Computed values

Crystal	Symmetry	System	Functional	Average outward displacement of the defect's nearest neighbors [angstrom]	max. displacement of host atoms [angstrom]
MgZn3Si2O8	Imm2	neutral Si-on-Zn antisite (4-fold site), 28-atom cell	DFT-HSE06	-0.010	0.296
CaLaPt2Ni6B2	P6/mmm	neutral La-on-Pt antisite, 36-atom cell	DFT-r2SCAN	0.102	0.257
Li<sub>3</sub>MgAl<sub>4</sub>	P-4m2	neutral Mg antisite on the Al site (Mg<sub>Al</sub>) (next to 4 Al and 8 Li), calculated in a cell of 32 atoms	DFT-r2SCAN	0.022	0.039
CaMgCu	Pbcm	neutral Mg-on-Ca antisite, 24-atom cell	DFT-r2SCAN	-0.050	0.152
Y<sub>6</sub>ZnTe<sub>2</sub>	P-62m	neutral Zn antisite on the Te site (Zn<sub>Te</sub>), calculated in a cell of 27 atoms	DFT-r2SCAN	-0.059	0.167
Y2Pd3RhGe4	P-4m2	neutral Pd vacancy (5-fold site), 40-atom cell	DFT-r2SCAN	-0.199	0.234
Ca<sub>2</sub>RhNiGe<sub>2</sub>	P-4m2	neutral Ni vacancy (V<sub>Ni</sub>), calculated in a cell of 24 atoms	DFT-r2SCAN	-0.031	0.117
WMo3S2Te6	Cm	neutral Te vacancy (site 3 of 6), 24-atom cell	r2SCAN+rVV10	-0.067	0.081
Sb4SeTe5	Imm2	neutral Se-on-Te antisite (site 4 of 5), 30-atom cell	DFT-r2SCAN	-0.044	0.310
CuZrBr<sub>6</sub>	C2	neutral Br vacancy (V<sub>Br</sub>) (next to 1 Cu), calculated in a cell of 32 atoms	r2SCAN+D3(BJ)	0.322	0.973
Hf<sub>2</sub>Pt<sub>9</sub>Pd	P4/mmm	neutral Pt vacancy (V<sub>Pt</sub>) (site 3 of 4), calculated in a cell of 24 atoms	DFT-r2SCAN	-0.030	0.057
In<sub>2</sub>Al<sub>4</sub>As<sub>3</sub>Sb<sub>3</sub>	P3m1	neutral Sb antisite on the In site (Sb<sub>In</sub>) (next to 4 As), calculated in a cell of 48 atoms	DFT-PBEsol	0.106	0.116
LaAuOS	Cmme	neutral O vacancy, 32-atom cell	DFT-r2SCAN	0.106	0.113
La<sub>2</sub>Pd<sub>3</sub>AuSb<sub>4</sub>	P-4m2	neutral Au antisite on the La site (Au<sub>La</sub>), calculated in a cell of 30 atoms	DFT-r2SCAN	0.019	0.186
Zr8C4O3	C2/m	neutral Zr vacancy (next to 3 C and 2 O), 30-atom cell	DFT-r2SCAN	0.080	0.091
Ta<sub>2</sub>NbVN<sub>4</sub>	Pmm2	neutral Nb vacancy (Vac<sub>Nb</sub>), calculated in a cell of 32 atoms	DFT-r2SCAN	0.094	0.162
SnGeSSe<sub>3</sub>	P3m1	neutral S antisite on the Sn site (S<sub>Sn</sub>) (next to 3 S and 3 Se), calculated in a cell of 36 atoms	r2SCAN+D3(BJ)	-0.071	0.160
MgTi<sub>2</sub>Pd<sub>9</sub>	P4/mmm	neutral Pd vacancy (V<sub>Pd</sub>) (site 3 of 4), calculated in a cell of 48 atoms	DFT-r2SCAN	-0.059	0.089
ScInGe<sub>2</sub>O<sub>7</sub>	C2	neutral O vacancy (V<sub>O</sub>) (site 1 of 4), calculated in a cell of 33 atoms	DFT-r2SCAN	-0.100	0.673
HfIrGe	P6<sub>3</sub>mc	neutral Hf vacancy (V<sub>Hf</sub>), calculated in a cell of 36 atoms	DFT-r2SCAN	-0.050	0.161
TiAl	I4<sub>1</sub>/amd	neutral Ti vacancy (V<sub>Ti</sub>), calculated in a cell of 36 atoms	DFT-r2SCAN	-0.015	0.150
Au<sub>5</sub>Ag	Amm2	neutral Au vacancy (V<sub>Au</sub>) (site 3 of 5), calculated in a cell of 36 atoms	DFT-r2SCAN	-0.055	0.101
Pd6Sn2Te	P-62m	neutral Sn vacancy, 27-atom cell	DFT-r2SCAN	-0.075	0.411
BaSrNCl	R3m	neutral Sr vacancy, 28-atom cell	DFT-HSE06	0.326	0.327